gas-phase ligand-exchange reaction SiH3N(CH3)2 + BBr3 → SiH2BrN(CH3)2 + BHBr2 | transition-state theory with Eckart tunneling on r2SCAN-D4//ωB97X-D3(BJ) (remark: not checked against measurements) | log10 of the bimolecular rate constant in cm³/(molecule·s) at 100 °C (high-pressure limit) -19.1 | log10 of the bimolecular rate constant in cm³/(molecule·s) at 200 °C (high-pressure limit) -18.4 | log10 of the bimolecular rate constant in cm³/(molecule·s) at 300 °C (high-pressure limit) -17.9 | log10 of the bimolecular rate constant in cm³/(molecule·s) at 400 °C (high-pressure limit) -17.5
single Au adatom on the Nb(110) surface | r2SCAN+rVV10 | adatom–Nb bond length (shortest) at the most stable site 2.69 Å | height above the topmost atom of the clean surface at the most stable adsorption site 2.07 Å | atoms-in-molecules (AIM) charge at the lowest-energy site -0.72 e | adatom spin moment magnitude (Hirshfeld) at the preferred adsorption site 0.00 μ_B
amorphous InGaZnO_x (In/Ga/Zn molar ratio 2/1/2), O atom (neighbours Ga at 1.89 Å (which has 4 O), Zn at 1.97 Å (4 O), Zn at 2.01 Å (4 O), In at 2.25 Å (6 O); 3.89 Å from the defect) at an O vacancy (charge +2; the missing O was bonded to 1 In, 1 Ga and 1 Zn; nearest metals Zn at 2.7 Å, Zn at 2.7 Å, Ga at 2.8 Å, In at 3.1 Å and Ga at 3.6 Å) | r2SCAN meta-GGA (remark: not checked against measurements; a learned potential made the glass; includes a lasting rearrangement of the glass; without the cell's charged background, about 0.2 eV higher per unit of positive charge; with the core hole its sign may differ) | initial-state O 1s core-level binding energy shift relative to the O average in the defect-free film 0.69 eV | initial-state O 1s core-level binding energy shift relative to the same atom in the defect-free structure 1.14 eV
α-cristobalite SiO2(101) slab bearing 4.9 single silanols (≡Si-OH) per square nanometer of surface, loss peak (mostly the O-H stretch of OH bonded to Hf; the higher in wavenumber of 2 such) in the infrared difference spectrum (after less before, reacting groups only, field normal to the surface, 20 cm-1 line width) of the step O-HfCl(OH)2* + H2O → O-Hf(OH)3* + HCl (earlier: HfCl4 binds at O-H and loses Cl as HCl, then H2O replaces the grafted group's Cl with OH, releasing HCl (twice)), lateral cell size 1.6 nm² | r2SCAN+rVV10 (remark: such values missed their lab check in r2SCAN+rVV10; the product may have lower forms) | harmonic frequency ω 3856 cm-1
second intermediate in the aqueous cleavage of the Si-Si bond of Si(SiH3)(OH)2-SiH3 (a cluster model of silicon) by F⁻, no further explicit waters, etchant at 1 mol/L, associative path; at this point: with the bond broken and a new group on the center | B3LYP-D4/C-PCM | r(Si–Si_leaving) 4.104 Å | silicon–fluorine distance in the new bond 1.634 Å | angle between the newly bound group and the leaving group at the reaction center 107 deg
PtF6/PtSi(011) (b < a < c setting, Si-terminated) with 5.1 F/nm² preadsorbed, simulation cell of 1.58 nm² in the surface plane | rev-vdW-DF2 (remark: this method missed its lab check on clean surfaces; the surface itself rearranges; an adsorbed state may be short-lived; it may split as it lands) | change in adsorbate binding energy from the clean surface (positive = weakened, negative = strengthened) 2.41 eV
bare θ-TaN(0001), ending in Ta, ordered monolayer of the thiol C6H6S (R-SH → RS* + ½ H2, R = phenyl), 3.36 molecules per nm², 1 per cell | r2SCAN+rVV10 on rev-vdW-DF2 geometries (remark: not checked against measurements) | φ (uncoated substrate) 5.24 eV
reactant complex of the gas-phase protolysis MoO2F2 + HN(CH3)2 → MoO2(N(CH3)2)F + HF, in the singlet electronic state | ωB97X-D3(BJ) | Mo-F internuclear distance for the bond broken in going from reactants to products 1.90 Å | Mayer bond order of the reaction's scissile Mo–F bond 0.72 | H-N internuclear distance for the bond broken in going from reactants to products 1.02 Å | Mayer bond order of the reaction's scissile H–N bond 0.95 | Mo–N separation for the bond created by the reaction 2.27 Å | Mayer bond order of the Mo–N bond formed in the reaction 0.47
CoSi2 (space group Fm-3m), antisite disorder, long-range order parameter 0.74, where 1 is ordered and 0 random, begun with parallel moments | DFT (PBEsol) (remark: not fully relaxed) | density of states at the Fermi level 0.42 states/(eV atom) | energy per atom relative to the perfect crystal 0.199 eV/atom
carbon (C) (space group Fd-3m, cubic), Na on an interstitial site at the Shockley partial with a 30° angle between Burgers vector and dislocation line, Burgers vector 1/6⟨112⟩, line along ⟨110⟩, glide plane (111), core structure: glide set, with its core atoms paired along the line, one defect per 10.1 Å of line | HSE06 on r2SCAN geometries (remark: not checked against measurements) | ground-state charge of the core-segregated defect with EF at the middle of the band gap 1 e | lowest-formation-energy charge state in the bulk crystal, EF at midgap 1 e | ε(+1/0) − E_VBM,bulk at the core 3.46 eV | ε(0/-1) − E_VBM,bulk at the core 4.17 eV | ε(+1/0) − E_VBM in the bulk 3.85 eV | ε(0/-1) − E_VBM in the bulk 4.44 eV
the reaction AlH(CH3)2* → Al(CH3)2* + H* on Al/Sc-terminated Al3Sc(111) precovered with 8.6 Br per nm², 1.16 nm² cell | RPBE//rev-vdW-DF2 (remark: this method puts whole depositions too far uphill; the layer rearranges into a higher form than its reference, and a lower one may exist; an adsorbed state may be short-lived) | ΔE_rxn (species adsorbed separately) -1.14 eV
ruthenium monosilicide (RuSi) (space group Pm-3m, cubic), migration of the Sn interstitial | RPBE on r2SCAN geometries (remark: not checked against measurements) | 3D migration barrier 2.81 eV | solution energy at the highest saddle point, relative to bulk Sn 10.62 eV
HBr adsorbate on non-crystalline Ta2O5 with an areal density of 4.7 OH groups per nm², coverage 0.79 per nm², reacted: split into Br (on Ta) and H (on O), 1 Br-H bond opened | r2SCAN+rVV10 (remark: not checked against measurements; one small patch, and a learned potential made the glass; the surface is metastable, as it has a lower form; other products may be lower) | energy of reactive adsorption from the gas phase, negative for exothermic adsorption -1.45 eV
non-crystalline Ga-Zn oxide of metal composition Ga:Zn = 5:1, Ga atom (bonded to 5 O; 3.93 Å from the defect) at an O vacancy (charge 0; the missing O was bonded to 3 Ga; nearest metals Ga at 1.5 Å, Ga at 1.7 Å, Ga at 2.4 Å, Ga at 3.1 Å and Ga at 3.4 Å) | r2SCAN meta-GGA (remark: not checked against measurements; a learned potential made the glass; with the core hole its sign may differ) | initial-state Ga 1s core-level binding energy shift relative to the Ga average in the defect-free film -0.29 eV | initial-state Ga 1s core-level binding energy shift relative to the same atom in the defect-free structure -0.01 eV
SiO2-covered Si(110), O atom (bonded to 1 Si at 1.60 Å and 1 Sb at 1.94 Å with an angle of 149°; bonded to the added Sb; 1.9 Å into the amorphous SiO2 from the interface) at a Si dangling bond (backed by two O and one Si) with Sb in place of the Si (charge 0; 1.7 Å into the amorphous SiO2 from the interface) in a stack | HSE06 hybrid DFT (remark: one small model of the interface) | IAO-derived net atomic charge q(O) in the ground state -0.93 e
V_O–F pair near the amorphous Al2O3/β-Ga2O3(-201) heterointerface, z = 3.1 Å into amorphous Al2O3, with z = 0 at interface 1 | r2SCAN meta-GGA (remark: one site in one model; a lower structure may be missing; not checked against measurements) | binding energy (positive if bound) relative to interstitial F 5.2 Å into the amorphous Al2O3 (Fermi level at the VBM of β-Ga2O3) 2.66 eV | binding energy (positive if bound) relative to interstitial F 5.2 Å into the amorphous Al2O3 (Fermi level at mid-gap of β-Ga2O3) 2.66 eV | binding energy (positive if bound) relative to interstitial F 5.2 Å into the amorphous Al2O3 (Fermi level at the CBM of β-Ga2O3) 2.66 eV
polar orthorhombic ZrO2 (space group 29) with cation-site Mg at 6.25% and compensating O vacancies on 3.12% of the O sublattice, on a (001) polar-phase template at -2% epitaxial strain, in its own energetically favored orientation, one Zr30Mg2O62 quasirandom configuration | DFT (PBEsol) (remark: not checked against measurements) | calculated energy band gap (counting any defect levels) 3.7 eV
the aqueous equilibrium [Ru(C2H8N2)(H2O)4]²⁺ + C2H8N2 ⇌ [Ru(C2H8N2)2(H2O)2]²⁺ + 2 H2O, ligand, in any protonation state: ethylenediamine | r2SCAN-D4/SMD//B3LYP-D4 with no outer waters (remark: the same calculation in ωB97M-V/SMD missed its lab check; the method's mean absolute error on like measurements is 10.1 log units) | log10 of the stability constant at 25 °C 21.7
Ir-doped stepped Ru(10-15) (one substitutional dopant in the top plane) | BEEF-vdW on rescaled rev-vdW-DF2 geometries (remark: the same calculation in rev-vdW-DF2 missed its lab check on pure metals) | substitutional energy of Ir at the Ru site (μ_Ir and μ_Ru from the pure solids) -0.30 eV | energy of the impurity at this site relative to the same kind of site 3.9 Å deep (negative means more stable here) -0.11 eV
HZO (HfZrO4) (space group Pc, monoclinic), substitutional W impurity at the Hf site (WHf), polar orthorhombic, layer-by-layer Hf/Zr ordering on (001), defect charge -1, total spin 3/2, defect point group ≈ C1 | HSE06 hybrid DFT | summed spin population Σρ(Hf) 0.04 electrons | summed spin population Σρ(O) 0.62 electrons | summed spin population Σρ(W) 2.20 electrons | summed spin population Σρ(Zr) 0.14 electrons
orthorhombic antimony triselenide (space group Pnma, orthorhombic), substitutional Rh impurity at the Sb site (RhSb), 4c site, 5-fold coordinated by selenium, average site–Se distance 2.84 Å | r2SCAN+rVV10 (remark: this charge state isn't settled) | dNN(Rh–Se) at q = +2 2.45 Å | magnitude of the Rh displacement from its lattice site for defect charge +2 0.39 Å | dNN(Rh–Se) at q = 0 2.37 Å | magnitude of the Rh displacement from its lattice site for defect charge 0 0.30 Å | dNN(Rh–Se) at q = -4 2.44 Å | magnitude of the Rh displacement from its lattice site for defect charge -4 1.90 Å
4H-SiC (space group P63mc), vanadium (V, which isn't a vacancy) on Si's site next to interstitial F, 4H polytype, charge -2, spin 1, on the hexagonal site of Si, about Cs symmetry, nucleus: C with 3 Si at 1.81 to 1.88 Å and 1 V at 2.08 Å, 2.08 Å from the atom with the most spin, mean of 3 alike | r2SCAN on HSE06 geometries (remark: in a test radical the isotropic part was over 25% off the all-electron value) | isotropic ¹³C hyperfine coupling constant -10.6 MHz | dipolar ¹³C hyperfine coupling constant T (A∥ = a_iso + 2T) -0.24 MHz
vanadium disilicide (VSi2) (space group P6222, hexagonal), freestanding [2-1-10]-oriented nanowire, 0.65 nm in diameter,, 12 atoms/cell, cell formula V4Si8, 300 K, I ∥ wire axis | PBEsol on rescaled r2SCAN geometries (remark: not checked against measurements; partly reconstructed from the ideal cut; functionals differ widely on its moments) | ballistic conductance Gb with EF shifted by -0.2 eV 2.09 G₀ | ballistic conductance Gb with EF shifted by +0.1 eV 2.37 G₀ | ballistic conductance Gb with EF shifted by +0.2 eV 2.04 G₀
the transition state of the gas-phase silylation Cu(acac)2 + SiH2Cl2 → Cu(SiHCl2)(acac) + Hacac, doublet path; Hacac: acetylacetone (enol), acac: acetylacetonate | ωB97X-D3(BJ) | forming H–O bond length 1.31 Å | Mayer bond order of the forming H-O bond 0.31
interstitial F in amorphous InGaZnO4 (cooled at 3 K/ps), mean over sites | r2SCAN meta-GGA (remark: a learned potential made the glass; not checked against measurements; a lower hop is often missed; one hop doesn't show how mobile it is) | minimum single-hop activation energy for F migration, q = -1 0.98 eV
the aqueous cleavage of the Si-Si bond of SiH(OH)-Si on an edge of a ten-atom cage cut from silicon and capped with H, as on a (100) face (a cluster model of silicon) by acid hydrolysis with H3O⁺, 3 further explicit waters, etchant at 1 mol/L, direct path with no adduct | LC-ωPBE-D3(BJ)/SMD//B3LYP-D4 (remark: this method missed its lab check; in ωB97M-V/SMD it lies below a neighboring minimum, so is no barrier from that side; probably too high, as the hydronium must stay beside the bond) | Gibbs free energy change from the isolated reactants to the second transition state (involving 2 H transfers) at 25 °C 137.7 kJ mol⁻¹
interstitial H near the interface of orthorhombic HfO2(100) on amorphous SiO2, 1.9 Å into the amorphous SiO2 from interface 1, bonded to 1 O at charge +1, bonded to 1 Si at charge -1 | TASK (remark: one site in one model; the H stays a proton, with its electrons on the stack's own atoms; its depth differs with its charge; the same calculation in HSE06 missed its lab check) | defect effective U parameter centered on charge state 0 -3.60 eV
monoclinic HfO2 (space group P21/c), Ca on Hf's site next to S on O's site, charge -1, spin 1/2, on the O site with 3 Hf at a mean 2.08 Å, about C1 symmetry, nucleus: Hf with 7 O at 2.05 to 2.25 Å and 1 S at 2.75 Å, 2.75 Å from the atom with the most spin | PBEsol on HSE06 geometries (remark: this charge is never the stable one) | Voronoi spin population of the atom -0.004 electrons
adsorbate-free Au(111), reaction H2 → H* + H* (dissociative adsorption), 1.16 nm² slab cell | rev-vdW-DF2//r2SCAN+rVV10 (remark: not checked against measurements) | adsorption energy before reaction (negative if bound) -0.04 eV | reaction energy from separated reactants to product 0.34 eV
encounter complex for gas-phase conversion of SiH2(CH3)2 and AlH3 into SiH3CH3 and AlH2(CH3) by ligand exchange, in the singlet electronic state | ωB97X-D3(BJ) | Si-C internuclear distance for the bond broken in going from reactants to products 1.86 Å | Mayer bond order of the reaction's scissile Si–C bond 1.14 | Al-H internuclear distance for the bond broken in going from reactants to products 1.59 Å | Mayer bond order of the reaction's scissile Al–H bond 0.93 | Si–H separation for the bond created by the reaction 3.07 Å | Mayer bond order of the Si–H bond formed in the reaction 0.00
La2O3 with an amorphous structure, reaction La-O + NH3 → La-NH2 + H-O of one molecule with one La-O bond, one representative bond of length 2.36 Å between the attacked La (bound to 6 O) and the departing O (bound to 4 La, at 100°, 120° and 133° to the bond) | transition-state theory on r2SCAN+rVV10 (remark: not checked against measurements; a learned potential made the glass; other bonds change too; may be several orders of magnitude too high; the search is unsure in glasses with a metal; the attacked bond doesn't fully break; a higher saddle may lie on the way; no tunnelling or back reaction) | log10(r/s⁻¹) for the per-bond rate r at 25 °C and an equilibrium gas pressure of 1 bar -11.4
AlN(10-10) slab with a single H adsorbed on every top-layer N and a single NH2 on every top-layer Al, band of the N-H stretch of hydrogen-bonded NH bonded to three Al (one mode per cell) at the reacting site after the step N-H* + N-Hf(NH2)3* → (N)2Hf(NH2)2* + NH3 (earlier: HfCl4 binds at N-H and loses Cl as HCl, then NH3 replaces the grafted group's Cl with NH2, releasing HCl (three times)), lateral cell size 0.9 nm² | r2SCAN+rVV10 (remark: the product may have lower forms) | harmonic frequency ω 3183 cm-1 | harmonic wavenumber ν̃ of the deuterated analogue (D instead of H) 2325 cm-1